TaVNi₆ (#65), +3% uniaxial strain along [100]
functional: r2SCAN+SOC
DOS near EF (about ±0.2 eV): 0.528 states/eV per atom

LaGe₅ (#71)
functional: AM05
DOS near EF (about ±0.2 eV): 0.432 states/eV per atom

TiNbGaAl (#47), +2% biaxial strain in the (100) plane, other dimensions held
functional: DFT (r2SCAN)
DOS near EF (about ±0.2 eV): 0.539 states/eV per atom
average electron speed at the Fermi level: 4.967 10⁵ m/s
total energy per atom referenced to zero strain: 11.67 meV atom⁻¹
mean biaxial stress (tension positive): 5.467 GPa

Cu2InGa (P4/mmm)
functional: DFT (r2SCAN)
DOS near EF (about ±0.2 eV): 0.328 states/eV per atom
polarization-averaged intraband plasma energy: 8.083 eV
ħω_p,ab: 8.682 eV
c-axis unscreened plasma energy: 6.726 eV
orientation-averaged ρλ product: 8.718 10⁻¹⁶ Ω m²
(ρλ)_ab: 7.843 10⁻¹⁶ Ω m²

TiMo2Ga (P4/mmm)
functional: DFT-PBEsol
DOS near EF (about ±0.2 eV): 0.521 states/eV per atom
polarization-averaged intraband plasma energy: 5.373 eV
ħω_p,ab: 5.839 eV
c-axis unscreened plasma energy: 4.293 eV
orientation-averaged ρλ product: 10.32 10⁻¹⁶ Ω m²
(ρλ)_ab: 9.359 10⁻¹⁶ Ω m²

YRuSi (#129), on the lattice of YNiSi
functional: DFT-PBEsol
DOS near EF (about ±0.2 eV): 0.741 states/eV per atom
polarization-averaged intraband plasma energy: 3.846 eV
ħω_p,ab: 3.877 eV
c-axis unscreened plasma energy: 3.782 eV
orientation-averaged ρλ product: 13.00 10⁻¹⁶ Ω m²
(ρλ)_ab: 12.35 10⁻¹⁶ Ω m²

CrRu₂Ga (#225)
functional: DFT (r2SCAN)
remark: doubtful
DOS near EF (about ±0.2 eV): 1.083 states/eV per atom
spin polarization around the Fermi energy: 77.29 %
largest on-site spin moment: 1.951 Bohr magnetons

MgRuIrAl (#216)
functional: DFT (r2SCAN)
DOS near EF (about ±0.2 eV): 0.807 states/eV per atom
average electron speed at the Fermi level: 5.426 10⁵ m/s
polarization-averaged intraband plasma energy: 7.438 eV
orientation-averaged ρλ product: 5.897 10⁻¹⁶ Ω m²

Si₃C (#156), at 15 GPa
functional: DFT-PBEsol
DOS near EF (about ±0.2 eV): 0.349 states/eV per atom
average electron speed at the Fermi level: 6.824 10⁵ m/s
polarization-averaged intraband plasma energy: 6.313 eV
ħω_p,ab: 6.921 eV
c-axis unscreened plasma energy: 4.872 eV
orientation-averaged ρλ product: 9.719 10⁻¹⁶ Ω m²

FeCuS (#129)
functional: WC
DOS near EF (about ±0.2 eV): 0.413 states/eV per atom

Au2In3 (P-3m1)
functional: DFT (r2SCAN)
DOS near EF (about ±0.2 eV): 0.364 states/eV per atom
polarization-averaged intraband plasma energy: 7.628 eV
ħω_p,ab: 7.785 eV
c-axis unscreened plasma energy: 7.304 eV
orientation-averaged ρλ product: 10.73 10⁻¹⁶ Ω m²
(ρλ)_ab: 10.33 10⁻¹⁶ Ω m²

Zr₂Ga (#140)
functional: hybrid DFT (HSE06)
DOS near EF (about ±0.2 eV): 0.765 states/eV per atom